Calculated properties

Sc2Se3 (scandium sesquiselenide) [Fddd] | BEEF-vdW | hole effective mass mh* harmonically averaged over directions: 0.347 m0
C5H12Cl2N2Pd [P2_12_12_1], at 3 GPa | HSE (remark: doubtful) | hole effective mass mh* harmonically averaged over directions: 3.947 m0
In3AlP2Sb2 [Amm2] | r²SCAN (remark: doubtful) | hole effective mass mh* harmonically averaged over directions: 0.130 m0
C4H12Br6O4Ta2 [P-1] | r²SCAN+D3(BJ)-ATM+SOC (remark: doubtful) | hole effective mass mh* harmonically averaged over directions: 6.798 m0
SnF4 (tin tetrafluoride) [C2/c], at 3 GPa | mBJ (remark: doubtful) | hole effective mass mh* harmonically averaged over directions: 4.499 m0
MgBeSi2P4 [I-4] | GGA-PBEsol | hole effective mass mh* harmonically averaged over directions: 0.369 m0 | isotropic shear modulus μ (Hill approximation): 46.02 GPa | E_Hill: 117.2 GPa | elastic constant C11: 129.2 GPa | elastic constant C12: 61.14 GPa
Ga4AlPN6 [R3], lattice parameters set to Ga4AlBN6 values | r²SCAN (remark: doubtful) | hole effective mass mh* harmonically averaged over directions: 4.609 m0
MgHgGe2P4 [I-4], +2.4% [001] uniaxial strain | PBEsol+D3 | hole effective mass mh* harmonically averaged over directions: 0.206 m0 | energy difference ΔE with respect to the unstrained lattice: 2.063 meV per atom | uniaxial tensile stress (negative in compression): 1.339 GPa